Within DFT-HSE06, TiMo3Se7Te [P1] is found to have a density of states within about 0.4 eV of the Fermi energy of 0.241 states/eV per atom. Within r2SCAN+SOC, hexagonal hafnium diboride is found to have a density of states within about 0.4 eV of the Fermi energy of 0.093 states/eV per atom.